Calculated properties

[SCAN+rVV10] 2H-silver aluminum oxide, Co replacing Ag, substituted fraction x = 1/8: M_tot per cell = 2 μB, maximum local spin moment = 2.008 μB
[DFT-LDA] InAl3B2As6 (space group P1), Si substituting for B (site 1 of 2), 1 in 4 (remark: doubtful): M_tot per cell = 0.000 μB, maximum local spin moment = 0.000 μB
[r²SCAN] NiO2 (nickel(IV) oxide), Cl replacing O in a sheet, substituted fraction x = 1/24: M_tot per cell = 1 μB
[r²SCAN] Ni3Zn2O8 (space group C2/m), S substituting for O (next to 3 Ni), 6.25% S: M_tot per cell = 2 μB, maximum local spin moment = 0.636 μB
[PBEsol+U+D4] Ca3UO6 (tricalcium uranate) (space group R-3, rhombohedral), neutral missing U atom (site 1 of 2), 40-atom supercell: M_tot per cell = 6 μB, maximum local spin moment = 0.886 μB
[GGA-PBEsol] 3R-copper indium oxide, Mn replacing In, substituted fraction x = 1/7: M_tot per cell = 3.926 μB, maximum local spin moment = 3.648 μB
[r2SCAN+D3(BJ)] nevskite (bismuth monoselenide) (space group P-3m1, trigonal), Nb replacing Bi (site 1 of 3), substituted fraction x = 1/18: M_tot per cell = 2.007 μB, maximum local spin moment = 1.471 μB
[PBEsol+SOC] beta-YDS (space group C2/m, monoclinic), Hf replacing Y, substituted fraction x = 1/6: M_tot per cell = 0.928 μB, maximum local spin moment = 0.465 μB, maximum absolute site-resolved orbital moment m_orb = 0.139 μB
[rVV10] 2H-molybdenum(IV) selenide (space group P63/mmc, hexagonal), vanadium replacing Mo, doped with 12.5% vanadium (remark: doubtful: the moment doesn't fit the electron count, so bands are partly filled on this k-mesh): M_tot per cell = 0.659 μB, maximum local spin moment = 0.282 μB
[r2SCAN+D3(BJ)] rock-salt magnesium selenide, Sn replacing Se, substituted fraction x = 1/27: M_tot per cell = 2 μB, maximum local spin moment = 0.630 μB
[HSE03] OsCoSr2O6 (space group I4/m, tetragonal), neutral missing Co atom, 40-atom supercell: M_tot per cell = 17 μB, maximum local spin moment = 3.140 μB
[GGA-PBEsol] MnCaBaTe3 (space group Cmcm, orthorhombic), As replacing Te (6-fold site), substituted fraction x = 1/18 (remark: not the ground state): M_tot per cell = 29 μB, maximum local spin moment = 4.169 μB
[PBEsol+SOC] MgAl2O4 (space group Cmcm), C substituting for O (next to 3 Al), 1 in 24: M_tot per cell = 1.999 μB, maximum local spin moment = 0.726 μB, maximum absolute site-resolved orbital moment m_orb = 0.000 μB
[optPBE-vdW] CuPN2 (space group I-42d, tetragonal), W replacing Cu, substituted fraction x = 1/8 (remark: doubtful): M_tot per cell = 0.997 μB, maximum local spin moment = 0.607 μB
[HISS] L12-ordered Pt3Co, Fe replacing Co, substituted fraction x = 1/8 (remark: doubtful: the cells may be in different spin or electronic states, so their differences needn't come from the stated change): M_tot per cell = 29.59 μB
[TASK] Rb2N3I (space group P4/mbm, tetragonal), Se replacing N (5-fold site), substituted fraction x = 1/12: M_tot per cell = 0.999 μB, maximum local spin moment = 0.331 μB